Computed values

Co3Ga9Y2 (space group #63), face: (0 0 1), rich: Ga by r²SCAN => surface energy of the most stable (001) termination in the Ga-rich limit 1.04 J/m2